Simulation summary

amorphous InGaZnO4 quenched at 3 K/ps, nearest metal to an H on metal at an O vacancy holding one H (charge -1; with two electrons trapped on metals)
functional: r2SCAN ΔSCF
remark: not checked against measurements; a learned potential made the glass; most sites may ionize in a larger cell; some sites include a lasting rearrangement of the glass; most sites are probably less stable than at charge +1
Ga 2p XPS BE shift variability between sites where the probed atom is Ga (1 SD, n = 6): 0.30 eV

amorphous In-Ga-Zn oxide (In:Ga:Zn = 2:1:1), metal with a share of the trapped electrons at an O vacancy holding one H (charge -1; with two electrons trapped on metals)
functional: LAK ΔSCF on r2SCAN geometries
remark: not checked against measurements; a learned potential made the glass; some sites may ionize in a larger cell; some sites aren't minima in HSE06; some sites include a lasting rearrangement of the glass; most sites are probably less stable than at charge +1
Ga 2p XPS BE shift variability between sites where the probed atom is Ga (1 SD, n = 7): 0.39 eV